Computed values

When TiTaCo8Cu2 (space group R3m) (-3% uniaxial strain along [0001]) is calculated with PBEsol, the computed band gap is 0.00 eV. When hafnium oxide (HfO2) (space group P42/nmc) is calculated with MACE-MPA-0 (machine-learned potential), the structural energy difference relative to the P21/c form is 46.70 meV atom⁻¹. When Ca2OsH6 (space group Fm-3m) is calculated with PBE, the shear modulus (VRH average) is 41.23 GPa, the VRH-averaged elastic modulus E is 100.4 GPa, the c11 is 124.0 GPa, the c12 is 26.88 GPa and the c44 is 36.96 GPa. We ran WC on ordered Sn0.5Ge0.5Se2 (space group I-4) (remark: doubtful: it relaxed to a cell whose proportions differ from the given one's by over 8%) and found that its directionally averaged hole effective mass (harmonic mean) is 0.326 m₀.